Calculated properties

Task: estimate the PBEsol result for orthorhombic CdHf₄O₁₀Zn (Amm2).
Answer: volume 14 Å³ per atom

Task: estimate the r2SCAN result for tetragonal NbO₆Sr₂Ti (I4/m) (under uniaxial strain of -2% in the [100] direction).
Answer: lattice constant c 8.015 Å, density 5.502 g/cm³, mean distance to the nearest neighbour 2.114 Å, shortest distance from Sr to its first shell of neighbours 2.656 Å, longest distance from Sr to its first shell of neighbours 2.972 Å and mean transverse strain 0.526 %